Calculated properties

Li2CuP [P63/mmc] (r2SCAN structure) was studied in LAK, where its ballistic conductance per area (across the (0001) plane) equals 0.0638 ×10¹⁵ S/m², its ballistic conductance per area (across the (10-10) plane) equals 0.159 ×10¹⁵ S/m², its ballistic conductance per area (across the (11-20) plane) equals 0.159 ×10¹⁵ S/m² and its ballistic conductance per area (across the (10-11) plane) equals 0.149 ×10¹⁵ S/m². BaCu6As2 [P4/mmm] (r²SCAN geometry) was studied in DFT (PBEsol), where its ballistic conductance per area (across the (001) plane) equals 0.326 ×10¹⁵ S/m², its ballistic conductance per area (across the (100) plane) equals 0.477 ×10¹⁵ S/m², its ballistic conductance per area (across the (110) plane) equals 0.539 ×10¹⁵ S/m², its ballistic conductance per area (across the (101) plane) equals 0.481 ×10¹⁵ S/m² and its ballistic conductance per area (across the (111) plane) equals 0.530 ×10¹⁵ S/m². Within HSE06 hybrid DFT, Sc5Re2C7 [Cmmm] (r2SCAN structure, axes c < a < b) is found to have a ballistic conductance per area (across the (111) plane) of 0.284 ×10¹⁵ S/m². La6Pd13Zn4 [Im-3m] (r2SCAN structure) was studied in HSE06 hybrid DFT, where its ballistic conductance per area (across the (001) plane) equals 0.267 ×10¹⁵ S/m², its ballistic conductance per area (across the (110) plane) equals 0.273 ×10¹⁵ S/m² and its ballistic conductance per area (across the (111) plane) equals 0.276 ×10¹⁵ S/m².